Q: What does optB86b-vdW give for the (001) surface of ThBi in P4/nmm?
A: The work function is 4.0 eV.

Q: What does r2SCAN give for the cubic Hf7ThC8 (100) surface in Fm-3m, No. 225 (remark: on the HfC side of (100), nearest to C and Hf)?
A: The energy of CH4's fragments side by side in r2SCAN is 0.04 eV.

Task: estimate the r2SCAN+rVV10 result for tetragonal TaAu2AgTe4 in P4/n, No. 85.
Answer: density 6.53 g/cm³, energy above competing phases 254 meV/atom and cohesive energy 3.56 eV/atom

Q: What does r2SCAN give for the (2-1-11) surface of Sn9As6OS2 in P31m (remark: perhaps lowered by a distortion)?
A: The surface energy is 0.2 J/m².

Task: estimate the r2SCAN+D4 result for monoclinic Ta2Sb3S4 in P21/m, No. 11.
Answer: net moment 0.0 μB per atom

Task: estimate the r2SCAN+rVV10 result for tetragonal AlGaCu2Te4 in I-4, No. 82.
Answer: energy of formation -0.4 eV per atom

Task: estimate the r2SCAN+rVV10 result for H at an interstitial site in orthorhombic AlLi3Sb2 in Cmce, No. 64.
Answer: binding energy of one added H atom -1.36 eV, volume that one added H atom takes up 9.3 Å³ and change of the cell's net moment with one H atom added 0.36 μB

Q: What does r2SCAN+rVV10 give for Y2MgCd3As2Se4 in Cm?
A: The volume is 26 Å³ per atom.

Q: What does r2SCAN+rVV10 give for orthorhombic SnCu2Tl2Se4 in Ibam, No. 72?
A: The shear modulus is 12 GPa and the Young's modulus is 33 GPa.

Q: What does r2SCAN give for the (210) surface of VMo in Pm-3m?
A: The work function is 4.1 eV.

Task: estimate the r2SCANh result for orthorhombic VBiBa2O6 in Cmc21, No. 36.
Answer: net moment 0.0 μB per atom

Q: What does r2SCAN give for the orthorhombic RuNi2Ta (001) surface in Cmcm, No. 63?
A: The work function is 5.0 eV.

Q: What does r2SCAN+rVV10 give for monoclinic Na2GeSe3 in P21/c, No. 14?
A: The shear modulus is 10 GPa and the Young's modulus is 26 GPa.

Task: estimate the HSE06 with spin-orbit coupling where it matters, at 300 K result for CdZnBe2Te4 in Pmn21.
Answer: density-of-states mass of the holes in HSE06 0.41 mₑ

Q: What does r2SCAN give for the orthorhombic Cu3OCl2 (051) surface in Imm2, No. 44?
A: The surface energy is 0.2 J/m².

Q: What does r2SCAN give for rhombohedral BePb26S27 in R3m, No. 160?
A: The density is 7.23 g/cm³, the energy above competing phases is 21 meV/atom and the cohesive energy is 3.56 eV/atom.

Task: estimate the r2SCAN+rVV10 result for hexagonal La2Li3As3 in P63/mcm, No. 193.
Answer: volume 25 Å³ per atom

Task: estimate the r2SCAN+U with independent particles and HSE06's gap, at long wavelengths result for MnHfO3 in R3c (gap: HSE06, wavelength: 589, thickness: 500).
Answer: long-wave refractive index by independent particles 2.03 and long-wave birefringence by independent particles 0.036

Task: estimate the r2SCAN+U result for cubic FeLiRb2F6 in Fm-3m, No. 225.
Answer: density 4.19 g/cm³ and energy above competing phases -7 meV/atom

Q: What does RPBE give for the (100) surface of Pd5B2 in C2/c?
A: The adsorption energy of C by RPBE is 3.10 eV, the adsorption energy of CH3 by RPBE is 0.68 eV and the adsorption energy of C less that of CH3 by RPBE is 2.42 eV.

Q: What does r2SCAN+rVV10 give for Sc3SbTe3 in Pm-3m?
A: The bulk modulus is 62 GPa.

Task: estimate the r2SCAN+U result for triclinic V7Ti16CrO40 in P1, No. 1.
Answer: shear modulus 86 GPa and Young's modulus 224 GPa

Q: What does r2SCANh give for rhombohedral ZrHf4Pb5O15 in R3c, No. 161?
A: The volume is 14 Å³ per atom.

Task: estimate the r2SCAN result for tetragonal CsTe4 in I4/mmm, No. 139.
Answer: energy of formation -0.3 eV per atom